Calculations on Zr4S5Se3 (Pm) with OFR2 (remark: doubtful: it includes the strain energy of another functional's geometry) yield a ΔH_f of -1.62 eV/atom.

With PET-MAD-S 1.6 (machine-learned potential), we obtain for monoclinic ordered La2Se2.5S0.5 (#6) a ΔH_f of -2.32 eV/atom.

With optB86b-vdW, we obtain for monoclinic Ni10SnSb (#12) (remark: doubtful: it includes the strain energy of another functional's geometry) a ΔH_f of -0.09 eV/atom.

With DFT-HSE06, we obtain for trigonal HfSnSe2Te2 (#156) (remark: doubtful: it includes the strain energy of another functional's geometry) a ΔH_f of -0.73 eV/atom.

Calculations on monoclinic Cu2ZnGeSe3Te (#8) with DFT-PBEsol yield a ΔH_f of -0.27 eV/atom.

With r2SCAN+D3(BJ), we obtain for monoclinic BeCdGeS2O2 (#5) (remark: doubtful: it includes the strain energy of another functional's geometry) a ΔH_f of -1.38 eV/atom.

With mBEEF, we obtain for tetragonal PbHg2Zn2Se5 (#119) a ΔH_f of -0.41 eV/atom.

With DFT-r2SCAN, we obtain for monoclinic Lu2BiPO8 (#5) a ΔH_f of -2.64 eV/atom.

Calculations on monoclinic HfZrSe2Te2 (#12) with HSE06+D3(BJ) yield a ΔH_f of -1.26 eV/atom.

Calculations on trigonal CsNaMoCl6 (#149) with DFT-PBEsol yield a ΔH_f of -1.40 eV/atom.

Calculations on monoclinic HgPb2Br4 (#12) with DFT-HSE06 (remark: doubtful: it includes the strain energy of another functional's geometry) yield a ΔH_f of -0.87 eV/atom.

Calculations on tetragonal Y2SiSe (#141) with SCAN+rVV10 (remark: doubtful: it includes the strain energy of another functional's geometry) yield a ΔH_f of -1.52 eV/atom.